| Compound | Space group | Case | Method | Result |
|---|---|---|---|---|
| Ga2AsN(010) surface | Cm, no. 8 | 16.0 Å film | PBEsol | computed band gap 1.02 eV |
| Sn2GeSi5 | R3m, no. 160 | neutral silicon vacancy (VSi) (next to 4 Sn), 32-atom cell | PBEsol | density of states within about 0.4 eV of the Fermi level 0.193 states/eV per atom |
| SnSiS2Te2 | Pm, no. 6 | sheet, 2 layers | PBE+D3(BJ) | cleavage energy 0.41 J/m² |
| TiBa3O5 | I4/mcm, no. 140 | - | PBE | energy of formation -2.89 eV per atom |